Q: What does M05-2X give for ordered CaSe0.8Te0.2 in I4/m, No. 87?
A: The calculated widest gap near the Fermi level is 5.265 eV and the calculated gap between filled and empty levels is 5.265 eV.

Q: What does hybrid DFT (HSE06) give for the (10-10) surface of Y3CuAl3Si2 in P-62m (5.9 Å film)?
A: The calculated band gap is 0.00 eV.

Q: What does DFT (r2SCAN) give for Na substituting for Si in Ba3SiO5 in I4/mcm (1 in 4)?
A: The lattice constant a is 7.235 Å, the lattice constant c is 11.84 Å, the mean distance from the doped site to its 4 nearest neighbours is 2.106 Å and the change in volume per atom is 3.212 %.

Q: What does rVV10 give for a substitutional selenium impurity at the tantalum site in 1T-TaS2 in P-3m1, No. 164 (1 in 9)?
A: The substitution energy is 4.03 eV.

Q: What does DFT (PBEsol) give for the PbCoRuO6 (11-20) surface in P312, No. 149 (10.1 Å film)?
A: The density of states within about 0.2 eV of the Fermi level is 0.335 states/eV per atom, the spin polarisation near the Fermi level is -16.67 % and the largest spin moment on one atom is 1.602 μB.

Task: estimate the hybrid DFT (HSE06) result for a substitutional selenium impurity at the zinc site in stannite ZnCu2SiTe4 in I-42m, No. 121 (1 in 4).
Answer: calculated widest gap near the Fermi level 0.566 eV and calculated gap between filled and empty levels 0.566 eV
When undoped ZnCu2SiTe4 (stannite, I-42m) is measured, the band gap is 1.47 eV (300 K, direct).

Task: estimate the DFT (r2SCAN) result for Cu3La3Mg3As5P in P31m, No. 157.
Answer: volume 22.0 Å³ per atom

Q: What does DFT (PBEsol) give for MgNi2Ga in P4/mmm (remark: without LO-TO splitting)?
A: The highest zone-center phonon frequency is 296 cm⁻¹.

Task: estimate the BLYP result for the GaIrGe2 (1 1 0) surface in Cmcm, No. 63 (10.7 Å film) (remark: doubtful: it includes the strain energy of another functional's geometry).
Answer: surface energy 0.70 J/m²

Task: estimate the DFT (r2SCAN) result for BiHg4Ba4K4Sb3 in P-43m, No. 215.
Answer: formation energy -0.81 eV per atom

Task: estimate the HISS+SOC result for the CoNb2 (1 0 1) surface in I4/mcm, No. 140 (3.8 Å film) (remark: doubtful: it includes the strain energy of another functional's geometry).
Answer: surface energy 2.84 J/m²

Task: estimate the DFT (r2SCAN) result for Cd substituting for In in Y3Rh2AuIn3 in P-62m (16.7% Cd).
Answer: density of states within about 0.4 eV of the Fermi level 0.572 states/eV per atom